compound, space group, case, theory, substitution energy [eV]
Ag₃Ga, "Pm3̄m, cubic", "Ga-site Zn (Zn_{Ga}), 1 in 8", MACE-MPA-0 (machine-learned potential), -0.07